Computed values

## TiVGe [Ima2]
PBEsol+DMFT results
largest screened d-shell local moment in the paramagnetic phase: 0.348 μB
largest instantaneous d-shell moment m_inst: 1.981 μB
ratio of the quasiparticle effective mass to the band mass: 1.321

## AlCaCu2 [R-3m, rhombohedral]
HSE06 results
theoretical bandgap: 0.00 eV